DFT results

With GGA-PBE, we obtain for SnPbZr₂O₆ in Pmm2, #25 a hole effective mass mh* harmonically averaged over directions of 0.584 m_0.
Calculations on Hg₄SbB₃O₁₀ in Cm, #8 with GGA-PBE (remark: doubtful) yield a hole effective mass mh* harmonically averaged over directions of 2.539 m_0.
With r²SCAN, we obtain for CsPbI₂Br perovskite in P4/mmm, #123 a hole effective mass mh* harmonically averaged over directions of 0.162 m_0.
Calculations on Mg₃Zn₂Se₅ in I4/mmm, #139 (under 20 GPa) with r2SCAN+rVV10 yield a hole effective mass mh* harmonically averaged over directions of 0.386 m_0.
With rSCAN, we obtain for LiAuCl₂ in P3m1, #156 (remark: doubtful) a hole effective mass mh* harmonically averaged over directions of 3.671 m_0.
Calculations on YLu₂F₉ in P-3m1, #164 with GGA-PBEsol (remark: doubtful) yield a hole effective mass mh* harmonically averaged over directions of 2.350 m_0.
With r²SCAN, we obtain for MgCdZn₂S₄ in P3m1, #156 ((0001) plane strained biaxially by -0.75%) a hole effective mass mh* harmonically averaged over directions of 0.596 m_0, a strain energy per atom of 0.927 meV atom⁻¹ and an average in-plane stress (tensile positive) of -0.916 GPa.
With r²SCAN, we obtain for orthorhombic gadolinium scandate (uniaxial strain ε = +0.8% along [010]) a hole effective mass mh* harmonically averaged over directions of 1.072 m_0 and a largest on-site spin moment of 6.754 Bohr magnetons.
With GGA-PBEsol, we obtain for a sheet of HfZrP2F2 (remark: doubtful) a hole effective mass mh* harmonically averaged over directions of 0.544 m_0.
With GGA-PBEsol, we obtain for rock-salt strontium telluride (under biaxial strain of +1.6% in the (001) plane, other dimensions fixed) a hole effective mass mh* harmonically averaged over directions of 0.336 m_0, a strain energy per atom of 5.335 meV atom⁻¹ and an average in-plane stress (tensile positive) of 1.395 GPa.
Calculations on Ba₂GaVO₆ in Pmm2, #25 with WC yield a hole effective mass mh* harmonically averaged over directions of 1.405 m_0.
Calculations on WSeTe in P-6m2, #187 with DFT-LDA yield a hole effective mass mh* harmonically averaged over directions of 0.572 m_0.